Computed values

compound & system & method & remark & length of the shortest bond between central Mn and ligand C [angstrom] & max. central atom-ligand distance d(Mn-C) [angstrom] & distance between the manganese and phosphorus atoms [angstrom] & angle subtended at Mn by C and the cyclopentadienyl ring centre [degrees] & C–Mn–P interatomic angle [degrees] & Cg–Mn–P angle (Cg = Cp ring centroid) [degrees] \\
\hline
gaseous MnCp(CO)(PF3)⁺ & quartet, cation of: carbonyl(cyclopentadienyl)(trifluorophosphine)manganese & ωB97X-D3(BJ) & a ground state's spin is unsure & 1.967 & 2.214 & 2.289 & 132 & 99 & 129 \\